compound, space group, system, method, valence band maximum below the vacuum level [eV]
Mg2SnBr6, C2/m, "sheet, 2 layers", TPSS, 6.34